Computed values

Crystal  Space group  Case  Theory  Remark  Result
O3* dissociation to O2* + O* on O/Ir(211) with an initial coverage of 9.1 O atoms/nm²  -  slab area 1.09 × 10⁻¹⁴ cm² per cell  harmonic transition-state theory on r2SCAN+rVV10//rev-vdW-DF2  the same calculation in rev-vdW-DF2 missed its lab check on clean surfaces' barriers; the layer rearranges into a higher form than its reference, and a lower one may exist; the layer has a lower arrangement that the search missed; the search may have missed a lower arrangement of the layer; no saddle, as the path falls straight to the products  log10 of the backward rate constant in s⁻¹ (300 °C, per site at unit coverages) -12.2
self-trapped holes (a peroxide at charge +2) in amorphous InGaZnO4 of low density (5.53 g/cm³)  -  E_F at the CBM, relative to the defect-free film  HSE06 (relaxed in HSE06)  a learned potential made the glass; not checked against measurements, and a related check on crystals missed  standard deviation over sites at the top of the valence band of the formation energy (charge +2) 0.47 eV
baddeleyite (ZrO2)  -  complex formed by hafnium substituting for zirconium and niobium substituting for zirconium, charge -1, spin 1, about C1 symmetry, nucleus: Nb with 7 O at 2.11 to 2.28 Å, part of the defect and with the most spin  r2SCAN on HSE06 geometries  transition-metal guests' couplings missed their lab check; much of the isotropic part may be the PAW potential's error; the PAW potential put a test molecule's isotropic part far off; the orbital term is left out, and may be large; in a test radical the isotropic part was over 25% off the all-electron value  isotropic ⁹³Nb hyperfine coupling a -241 MHz
gas-phase proton-transfer reaction SiHCl3 + CH3C(O)OH → SiCl3OC(CH3)(O) + H2  -  -  PBE0-D3(BJ)//ωB97X-D3(BJ)  -  reaction enthalpy at 298 K -68.8 kJ/mol
Al2O3/4H-SiC(0001)  -  O atom (bonded to 3 Al at 1.75 to 1.94 Å; 3.4 Å from the defect's centre; 5.0 Å into the amorphous Al2O3 from the interface at the C face (000-1) of 4H-SiC) at an O vacancy (charge 0; 5.3 Å into the amorphous Al2O3 from the interface at the C face (000-1) of 4H-SiC) in a stack  HSE06 ΔSCF  atoms' shifts narrowly missed their lab check; one small model of the interface  core-level O 1s binding-energy shift (relative to the same atom without the defect) -0.46 eV
splitting of CHCCO* into co-products CHC* and CO* on the (100) face of rhodium  -  -  rev-vdW-DF2  not checked against measurements  reaction energy (each species adsorbed separately) -0.96 eV
GaSb  No. 216  under uniaxial compression along [110], all other stress components relaxed  DFT (r2SCAN)  -  lowest phonon frequency (over a small supercell's wavevectors without the translations, negative if imaginary, at 14% compressive strain) 1.21 THz
(CH3)2NNH2* → N(CH3)2* + NH2* on CH2CHCH2-precovered Mo(110) (2.7 CH2CHCH2/nm²)  -  slab area 1.12 × 10⁻¹⁴ cm² per cell  RPBE//rev-vdW-DF2  the layer rearranges into a higher form than its reference, and a lower one may exist; any barrier to entering the layer is left out  energy of the transition state relative to the gas-phase reactant 0.68 eV